According to DFT-r2SCAN, the C vacancy at the C-core Lomer dislocation in cubic silicon carbide (No. 216) (Burgers vector 1/2⟨110⟩, line along ⟨110⟩, glide plane (001), core structure: 5/7 ring, one defect per 12.3 Å of line) (remark: not checked against measurements; the crystal between the cell's cores is strongly sheared) has a charge transition level ε(+2/+1) at the dislocation core, relative to the bulk VBM of 0.98 eV, a charge transition level ε(+1/0) at the dislocation core, relative to the bulk VBM of 1.03 eV, a Fermi level above the bulk VBM at which the defect in the bulk changes between charge states +2 and +1 of 1.31 eV and a Fermi level above the bulk VBM at which the defect in the bulk changes between charge states +1 and 0 of 1.53 eV.
At the DFT-r2SCAN level, S substituting for N at a c-type threading screw dislocation (TSD) in hexagonal gallium(III) nitride (No. 186) (Burgers vector b = [0001], ξ ∥ [0001], most stable core structure found, defect spacing of 10.4 Å along the dislocation line) (remark: not checked against measurements) shows a charge transition level ε(+1/-1) at the dislocation core, relative to the bulk VBM of 2.20 eV.
According to HSE06 on r2SCAN geometries, substitutional Mg on the Ga site at the Ga-core 30° Shockley partial in cubic gallium(III) arsenide (No. 216) (Burgers vector 1/6⟨112⟩, line along ⟨110⟩, glide plane (111), core structure: glide set, with its core atoms paired along the line, one defect per 16.0 Å of line) (remark: not checked against measurements; includes the potential of a charged line, which depends on the cell) has a charge transition level ε(+1/-1) at the dislocation core, relative to the bulk VBM of 0.67 eV.
At the DFT-r2SCAN level, Au_Si at the 90° Shockley partial in cubic silicon (No. 227) (Burgers vector 1/6⟨112⟩, line along ⟨110⟩, glide plane (111), core structure: glide set, with the double-period reconstruction, one defect per 15.4 Å of line) (remark: not checked against measurements) shows a charge transition level ε(0/-1) at the dislocation core, relative to the bulk VBM of 0.14 eV, a Fermi level above the bulk VBM at which the defect in the bulk changes between charge states +1 and 0 of 0.14 eV and a Fermi level above the bulk VBM at which the defect in the bulk changes between charge states 0 and -1 of 0.50 eV.